Calculated properties

ωB97M-V with measured sublimation enthalpies and rev-vdW-DF2's formation energy of the solid run on reaction Ni(CH2CHCH2)Cp(g) + 3 SiH4(g) → NiSi2(s) + CpH(g) + SiH3CH2CHCH2(g) + 4 H2(g) (remark: this method missed its lab check) finished: ΔH_298K for the reaction = -2.77 eV
ωB97M-V/SMD//B3LYP-D4 run on the aqueous reaction S(O)2(OH)(OOH) + H16O2Si10 (SMILES O[Si]1(O)[SiH]2[SiH2][SiH]3[SiH2][SiH]([SiH2]2)[SiH2][SiH]1[SiH2]3) → H2SO4 + H16O3Si10 (SMILES O[Si]1(O)O[SiH]2[SiH2][SiH]3[SiH2][SiH]([SiH2]2)[SiH2][SiH]1[SiH2]3), undissociated molecules at 1 mol/L in pure water, no explicit solvent (remark: checked against only a few measurements) finished: ΔG at 25 °C = -537.4 kJ mol⁻¹, electronic reaction energy = -542.5 kJ mol⁻¹
DFT-PBEsol run on polar orthorhombic (Pca21) ZrO2 with Ce on 12.5% of the cation sites, (001) film at +2% biaxial strain, one quasi-random Zr28Ce4O64 cell, uniform polarization reversal with oxygen crossing the cation planes, through Pbcm (remark: the same calculation in r2SCAN+rVV10 missed its lab check; real films switch at far lower fields) finished: E_c (intrinsic, max. path slope, forward) = 13.1 MV/cm, homogeneous-switching coercive field from the path's steepest slope, backward = 12.9 MV/cm
PBEsol on HSE06 geometries run on GeO2 on (001)-oriented Ge, Ge dangling bond (backed by two Ge and one O) (charge -1; 0.3 Å into the Ge from the interface; nearest its centre are Ge at 0.0 Å, O at 1.8 Å and Ge at 2.6 Å) in a stack (remark: atoms' shifts narrowly missed their lab check; one small model of the interface) finished: defect-induced initial-state Ge 2p CLS of a single atom at 3.5 Å from the centre of the defect = -0.28 eV, defect-induced initial-state O 1s CLS of a single atom at 3.6 Å from the centre of the defect = -0.12 eV, defect-induced initial-state Ge 2p CLS of a single atom at 3.6 Å from the centre of the defect = -0.12 eV, defect-induced initial-state O 1s CLS of a single atom at 3.9 Å from the centre of the defect = -0.20 eV, defect-induced initial-state Ge 2p CLS of a single atom at 4.0 Å from the centre of the defect = -0.29 eV, defect-induced initial-state Ge 2p CLS of a single atom at 4.1 Å from the centre of the defect = -0.09 eV
transition-state theory on RPBE with r2SCAN+rVV10's prefactor run on Ta/Cu(100), single adatom at a close-packed step (remark: the same calculation in r2SCAN+rVV10 missed its lab check on barriers; the adatom is metastable, as it's lower once it enters or rearranges the surface; functionals disagree on its spin; the prefactor is assumed, and may be tenfold off) finished: frequency per pathway of exchange descent at the step edge at 25 °C = 7.7e+08 s⁻¹, frequency per pathway of exchange descent at the step edge at 100 °C = 3.8e+09 s⁻¹, frequency per pathway of exchange descent at the step edge at 250 °C = 2.3e+10 s⁻¹, frequency per pathway of exchange descent at the step edge at 400 °C = 6.4e+10 s⁻¹
HSE06 (relaxed in HSE06) + transition-state theory with r2SCAN prefactors run on oxygen vacancy containing a single hydrogen atom, low-density amorphous InGaZnO4, 5.24 g/cc, mean over sites (remark: a learned potential made the glass; not checked against measurements) finished: log10 of the hop rate (s⁻¹) for the lowest-barrier jump of metal-bound H to form a hydroxyl, charge state +1, 100 °C = -3.0, log10 of the hop rate (s⁻¹) for the lowest-barrier jump of metal-bound H to form a hydroxyl, charge state +1, 250 °C = 1.6
HSE06 on r2SCAN geometries run on Ta5N6 in P63/mcm, hexagonal, Ru interstitial migration (remark: not checked against measurements; a lower path may be missing; may be a little too low, as the path may rely on the cell's periodic images; a hybrid on so coarse a k-mesh is unreliable in a metal) finished: barrier to migration parallel to the (001) plane = 3.28 eV
ωB97M-V/SMD//B3LYP-D4 run on wet-etch step in which liquid water breaks the Si-C bond of Si(OH)3-CH2SiH3 (cluster model for SiC or SiCO), 6 further explicit waters, in pure water, associative path (remark: this method missed its lab check) finished: gas-phase electronic energy component of the Gibbs free energy of activation at 25 °C = 100.5 kJ mol⁻¹, ΔΔG‡_solv (continuum model, 25 °C) = 14.4 kJ mol⁻¹, vibrational zero-point term in the activation Gibbs energy at T = 25 °C = 7.4 kJ mol⁻¹, thermal enthalpy contribution to ΔG‡ at 25 °C = -5.6 kJ mol⁻¹, entropy term (-TΔS) of the free energy barrier at 25 °C = 60.1 kJ mol⁻¹
PBEsol on r2SCAN geometries run on CoSi2 in Fm-3m, cubic, Y dissolved, rich limits set by the pure elements or spontaneous vacancies, ignoring other compounds (remark: the same calculation in r2SCAN missed its lab check; this route is in doubt) finished: equilibrium activation energy for diffusion by the Co vacancy mechanism, relative to its most stable site (Co-rich limit) = 6.27 eV, equilibrium activation energy for diffusion by the Co vacancy mechanism, relative to its most stable site (Si-rich limit) = 1.93 eV
r2SCAN+rVV10 run on α-cristobalite SiO2(101) surface with 4.9 single silanol groups per nm², band of the Si-O stretch of OH bonded to Si (mixed with the motion of the slab's own bonds; the higher in wavenumber of 2 such; one mode per cell) at the reacting site before the step O-HfCl3* + O → O-HfOCl2* + Cl (earlier: HfCl4 binds at O-H and loses Cl as HCl), 1.6 nm² cell finished: d_avg of the bonds involved in the stretching mode = 1.612 Å, longitudinal Cartesian force constant between the bonded atoms = 29.4 eV/Å², contribution of the assigned motion to the band = 74 %
r2SCAN+rVV10//rev-vdW-DF2 run on the reaction HCHO* → CH2* + O* on Mo(110) precovered with 12.5 CO per nm², 1.12 nm² cell (remark: not checked against measurements) finished: reaction energy relative to isolated adsorbed species, without coadsorbate interactions = -1.66 eV
RPBE//r2SCAN+rVV10 run on LiF(100) surface, ligand transfer F* + SiCl2(CH3)2 → Cl* + SiFCl(CH3)2, which hands Cl to a top Li atom (originally bonded to 5 F), 1.18 nm² cell (remark: r2SCAN+rVV10 missed its lab check on barriers; a lower path may exist; the product has a lower form) finished: overall activation energy with desorption included, taken as the largest climb from any state to a later one = 1.38 eV